## PtMo2C (P-3m1, #164), nitrogen substituting for carbon (N_C), 1 in 9
r2SCAN results
average DOS within approximately ±0.4 eV of the Fermi level: 0.668 states/eV per atom

## NaKPH (P3m1, #156)
MACE-MPA-0 (machine-learned potential) results
atomic volume: 22.9 Å^3/atom

## wurtzite ZnSe (P63mc), Sb substituting for Se, 1 in 18
r2SCAN results
remark: doubtful
total magnetic moment per cell: 1 Bohr magnetons

## Al2Sr3Ge4(110) surface (C2/m, #12), 11.8 Å film
r2SCAN results
surface energy γ: 0.80 J/m²